First-principles data

Crystal, Symmetry, Case, Functional, Remark, Isotropic hyperfine interaction constant for the osmium-189 nucleus [MHz]
InGaZnO4, No. 10, "Os on the Ga site, Ga and Zn ordered in rows, charge +3, spin 1, about Cs symmetry, nucleus: Os with 5 O at 1.76 to 2.06 Å, part of the defect and with the most spin", PBEsol on HSE06 geometries, "transition-metal guests' couplings missed their lab check; much of the isotropic part may be the PAW potential's error; the PAW potential made test molecules' isotropic parts too large; the orbital term is left out, and may be large; the isotropic part lacks core polarization", -192